DFT results

Task: estimate the DFT (PBEsol) result for Hf<sub>0.5</sub>Zr<sub>0.5</sub>O<sub>2</sub> with the monoclinic P21/c crystal structure (in-plane lattice fixed to the polar phase's (001) plane at +1% biaxial strain, most stable orientation of this phase, one Hf<sub>16</sub>Zr<sub>16</sub>O<sub>64</sub> special quasirandom structure) (remark: not checked against measurements).
Answer: energy relative to the polar Pca21 film -54.8 meV per formula unit

Task: estimate the RPBE//rev-vdW-DF2 result for the reaction ring-C5* → CCCCC* on Ru(0001) (ring-C5: a ring of bare carbon atoms).
Answer: activation barrier from the adsorbed reactant 0.36 eV

Q: What does PBEsol ΔSCF on r2SCAN+rVV10 geometries give for a Zr atom (in C9H17N2O3Zr; bonded to 2 N and 3 C, and to 2 O of the surface) of the adsorbed product of the step O-Zr(C5H5)(NMe2)2* + O3 → O-Zr(NMe2)2(C5H5O3)* (earlier: ZrCp(NMe2)3 binds at O-H and loses NMe2 as HNMe2) on hydroxylated m-ZrO<sub>2</sub>(-111) at a bridging OH coverage of 4.5 nm⁻² (adsorption density 0.75 nm⁻²) (remark: not checked against measurements; the product may have lower forms; less sure for a transition metal in a compound)?
A: The core-level Zr 3d5/2 binding-energy shift (relative to Zr bonded to 3 N and 5 C in gaseous ZrCp(NMe2)3) is -0.13 eV.

Q: What does transition-state theory on ωB97M-V//r2SCAN+rVV10 give for the reaction [CH3S]* + Mo(CO)6 → [CH3S]Mo(CO)5* + CO at a full inhibitor layer of methanethiol (bound by MeSH + OH* → CH3S* + H2O; 4.5 per nm²) on OH-terminated amorphous Al<sub>2</sub>O<sub>3</sub> (7.2 OH nm⁻²) (1.11 nm² periodic slab, gas held at 10 Pa) (remark: not checked against measurements; one patch of a glass that a learned potential made; the slab has a lower form; with estimated vibrations)?
A: The log10 of the net rate per site in s⁻¹, ignoring competing reactions (150 °C) is -6.4, the log10 of the net rate per site in s⁻¹, ignoring competing reactions (250 °C) is -5.1 and the log10 of the net rate per site in s⁻¹, ignoring competing reactions (350 °C) is -4.2.

Task: estimate the r2SCAN with half a core hole result for an O atom (neighbours Zn at 1.91 Å (which has 4 O), Zn at 1.93 Å (4 O), In at 2.09 Å (6 O)) in amorphous In-Ga-Zn oxide (In:Ga:Zn = 1:1:2) (defect-free, quenched sample 3, 1 eV broadening, energy scale calibrated to ZnO's measured peak) (remark: not checked against measurements; a learned potential made the glass).
Answer: peak cross-section of the O K-edge absorption (1st of 3 peaks) 1.08 Mb, peak cross-section of the O K-edge absorption (2nd of 3 peaks) 0.98 Mb and peak cross-section of the O K-edge absorption (3rd of 3 peaks) 0.75 Mb

Q: What does HSE06 ΔSCF on r2SCAN geometries give for a Ga atom (neighbours O at 1.86, 1.89, 1.89 and 1.92 Å; H at 1.80 Å; nearest metal Zn at 2.97 Å; 1.8 Å from the defect) at interstitial H (charge -1; as H on metal; nearest metals Ga at 1.8 Å, Zn at 1.8 Å, Zn at 2.0 Å, Ga at 2.7 Å and In at 3.5 Å) in amorphous InGaZnO4 (cooled at 270 K/ps) (remark: not checked against measurements; a learned potential made the glass; usually not the lowest form at this charge; without the cell's charged background, about 0.2 eV higher per unit of positive charge)?
A: The core-level Ga 2p binding-energy shift (relative to its element's mean in the defect-free film) is -0.33 eV.

Q: What does ωB97X-D3(BJ) give for the gas-phase protolysis Si(CH3)3(N(CH3)2) + HI → SiI(CH3)2(N(CH3)2) + CH4?
A: The activation entropy at 298 K and 1 bar (from separated reactants, singlet path) is -157.5 J/(mol K) and the zero-point contribution to the activation enthalpy (from separated reactants, singlet path) is 6.1 kJ/mol.

Task: estimate the HSE06 (partly with r2SCAN force constants) + T-matrix and Boltzmann transport result for Mo on Ga's site in wurtzite GaN in P63mc (charge +1, 2 unpaired electrons, no free-carrier scattering, 1e20 defects/cm³) (remark: the same calculation in r2SCAN missed its lab check on dopants that give free carriers; the defect's scattering is probably a little low; leaves out scattering by the defect's spin or reorientation; from a small supercell, whose images affect the defect strongly).
Answer: lattice thermal conductivity at 300 K (perpendicular to c) 150 W/(m K) and lattice thermal conductivity at 300 K (along c) 132 W/(m K)

Q: What does DFT-LDA give for (Sc, Nb) co-doped monoclinic HfO<sub>2</sub> (P21/c) with 6.25% Sc and 6.25% Nb on the cation sites (zero stress, one Hf<sub>28</sub>Sc<sub>2</sub>Nb<sub>2</sub>O<sub>64</sub> special quasirandom structure (SQS)) (remark: not checked against measurements)?
A: The shortest edge of the pseudocubic cell is 5.036 Å, the middle edge of the pseudocubic cell is 5.131 Å and the longest edge of the pseudocubic cell is 5.203 Å.

Q: What does r2SCAN+rVV10 give for polar orthorhombic (Pca21) Hf<sub>0.5</sub>Zr<sub>0.5</sub>O<sub>2</sub> with Gd on 6.25% of the cation sites and compensating vacancies on 1.56% of the O sites ((111)-oriented film, ε = -3% (biaxial), one Hf<sub>15</sub>Zr<sub>15</sub>Gd<sub>2</sub>O<sub>63</sub> special quasirandom structure, monodomain, x1 along the long cell axis, x3 along P referenced to fluorite)?
A: The clamped-ion piezoelectric constant e33 is 0.61 C/m², the internal-strain part of the piezoelectric constant e33 is -3.05 C/m² and the clamped-ion elastic constant C33 is 467 GPa.

Q: What does PBEsol + transition-state theory with r2SCAN vibrations give for Pt<sub>2</sub>Si in No. 139 (at stoichiometry) (remark: the same calculation in r2SCAN missed its lab check on diffusion in compounds; a lower path may exist)?
A: The Arrhenius activation energy at 300 °C of the net-transport (not tracer) diffusivity of Pt (along c) is 3.34 eV, the log10 of the net-transport (not tracer) diffusivity of Pt in cm²/s at 100 °C (along c) is -43.5, the log10 of the net-transport (not tracer) diffusivity of Pt in cm²/s at 300 °C (along c) is -28.4 and the log10 of the net-transport (not tracer) diffusivity of Pt in cm²/s at 400 °C (along c) is -24.0.

Q: What does hybrid DFT (HSE06) give for Co substituting for Si (CoSi) in 4H-SiC (4H polytype, charge -1, spin 2, on the hexagonal site of Si, about Cs symmetry, nucleus: Si with 4 C at 1.85 to 1.90 Å, 3.07 Å from the atom with the most spin, mean of 3 alike) (remark: the ground state is unsure)?
A: The net spin on the atom (in its Voronoi cell) is 0.022 electrons, the net s spin on the atom (in its PAW sphere) is 0.002 electrons, the net p spin on the atom (in its PAW sphere) is 0.005 electrons and the net d spin on the atom (in its PAW sphere) is 0.007 electrons.

Q: What does r2SCAN+rVV10 give for single Ag atom on defective monolayer h-BN (free-standing, 4-atom vacancy: one N and its three first neighbours) (at the energy maximum along the penetration reaction coordinate)?
A: The deformation energy of the sheet is 0.84 eV.

Task: estimate the transition-state theory on HSE06-D3(BJ)//r2SCAN+rVV10 with a ωB97M-V cluster correction result for the etch step (*O)3Si(OH) + H2O(g) + H2O(g) → (*O)2Si(OH)2 + *OH + H2O(g) (H2O breaking the Si-O back bond, with a second H2O as the proton's relay) on amorphous SiO<sub>2</sub> surface with a coverage of 4.1 OH/nm² (Si center with Si-O distances of 1.60, 1.63, 1.64 and 1.64 Å before reaction, 1.64 Å bond cleaved, 1.45 nm² simulation cell) (remark: r2SCAN+rVV10 missed its lab check on barriers; a higher saddle may lie on the way; one patch of a glass that a learned potential made; one site of one small amorphous model; the surface is metastable, as it has a lower form).
Answer: log10 of the rate constant of crossing the barrier in s⁻¹ (from the adsorbed state, 25 °C) -14.4, log10 of the rate constant of crossing the barrier in s⁻¹ (from the adsorbed state, 250 °C) -3.5 and log10 of the rate constant of crossing the barrier in s⁻¹ (from the adsorbed state, 600 °C) 2.3

Task: estimate the RPBE on r2SCAN+rVV10 geometries result for one Cr atom on suspended graphene with a C mono-vacancy under 4% tensile biaxial strain (remark: the same calculation in r2SCAN+rVV10 missed its lab check).
Answer: binding energy (at its deepest site, against the free atom, positive if bound) 6.57 eV, energy relative to the free atom (at the transition state for passing through) -4.64 eV, energy relative to an adatom on the pristine sheet (at its deepest site) -6.43 eV and energy relative to an adatom on the pristine sheet (at the transition state for passing through) -4.49 eV

Q: What does rev-vdW-DF2 give for atomic I adlayer on Al-terminated RuAl(100) (periodic surface cell of 1.07 square nanometres)?
A: The work function (3.7 per nm²) is 4.81 eV, the mean Bader charge per adsorbate (3.7 per nm²) is -0.72 e, the work function (4.7 per nm²) is 4.91 eV, the mean Bader charge per adsorbate (4.7 per nm²) is -0.70 e, the work function (5.6 per nm²) is 4.94 eV and the mean Bader charge per adsorbate (5.6 per nm²) is -0.69 e.

Q: What does PBEsol + dilute-defect thermodynamics give for a native Al interstitial (Al<sub>i</sub>) in Al<sub>6</sub>Re in No. 63 (aluminum split-interstitial pair centered on an aluminum lattice site, approx. ⟨1-12⟩-oriented) (remark: not checked against measurements)?
A: The effective (Arrhenius) formation energy at 300 °C (stoichiometric crystal) is 1.35 eV, the effective (Arrhenius) formation energy at 300 °C (0.2 at.% excess Al) is 1.17 eV and the effective (Arrhenius) formation energy at 300 °C (0.2 at.% excess Re) is 1.61 eV.

Task: estimate the DFT (r2SCAN) result for layered hexagonal (held flat) AlN with Nd on 33.3% of the cation sites (stress-free, one quasi-random Al32Nd16N48 cell) (remark: not checked against measurements).
Answer: lattice constant a 3.554 Å and lattice constant c 4.920 Å

Task: estimate the hybrid DFT (HSE06) result for Bi substituting for Ga (BiGa) in ordered Ga<sub>0.125</sub>Al<sub>0.875</sub>N in No. 8 (alloy with ordered site occupancies) (remark: a charge may not be stable).
Answer: lowest stable charge -2 e

Q: What does rev-vdW-DF2 give for substitutional As at the Ti site 4.2 Å below the Al-terminated γ-TiAl(110) surface (4-atom cell indexing)?
A: The height of As above the clean surface's top atoms is -4.17 Å, the displacement of As from the lattice site is 0.02 Å, the distance from As to the nearest Ti is 2.58 Å, the distance from As to the nearest Al is 2.88 Å, the Bader charge of As is -1.37 e and the largest displacement of a host atom is 0.27 Å.

Task: estimate the r2SCAN+rVV10 result for the band of the C-H stretch of CH3 bonded to N (the 2nd highest in wavenumber of 4 such; one mode per cell) at the reacting site after the step N-H* + Hf(NEtMe)4 → N-Hf(NEtMe)3* + HNEtMe on β-Si<sub>3</sub>N<sub>4</sub>(0001) functionalized with NH<sub>2</sub> at 6.0/nm² and NH at 6.0/nm² (slab model with a cell area of 1.5 nm²) (remark: such values missed their lab check in r2SCAN+rVV10; the product may have lower forms).
Answer: harmonic wavenumber 3070 cm-1, anharmonic wavenumber (Morse estimate) 2942 cm-1 and harmonic wavenumber with D in place of H 2266 cm-1

Q: What does r2SCAN+rVV10 give for the reaction Si3H8(g) + H* → SiH3* + Si2H6(g) (exchange with a surface group; the molecule's Si atom gives one of its own H atoms to the leaving group, and takes the surface's) at a surface Si atom on H-covered Si(110) (1.25 nm² cell)?
A: The zero-point correction to the activation barrier (from the adsorbed state) is -0.03 eV, the zero-point correction to the transition-state energy (relative to the separated reactants) is -0.01 eV, the zero-point correction to the adsorption energy before reaction is 0.02 eV and the zero-point correction to the reaction energy (from the separated reactants to the separated products) is 0.00 eV.

Task: estimate the DFT (r2SCAN) result for a H interstitial defect (H<sub>i</sub>) in zinc-blende Si<sub>0.5</sub>Ge<sub>0.5</sub> (an ordered alloy, charge +1, C3v symmetry, local vibrational mode: the 2nd highest of 3, mostly of atoms other than the defect's H, in a phonon gap) (remark: its lab check passed, but had no case like this).
Answer: harmonic wavenumber 330 cm-1, harmonic wavenumber (D in place of the defect's H) 328 cm-1 and harmonic wavenumber (³⁰Si in place of ²⁸Si at a Si 1.56 Å from the defect's H) 323 cm-1

Task: estimate the scalar-relativistic r2SCAN result for the B–O pair (neutral atoms, isolated) (energetically lowest electronic state obtained).
Answer: highest occupied orbital energy (0.25 Å apart) -3.10 eV, highest occupied orbital energy (0.3 Å apart) -2.88 eV, highest occupied orbital energy (0.35 Å apart) -2.74 eV, highest occupied orbital energy (0.4 Å apart) -2.63 eV, highest occupied orbital energy (0.45 Å apart) -2.45 eV and highest occupied orbital energy (0.5 Å apart) -5.20 eV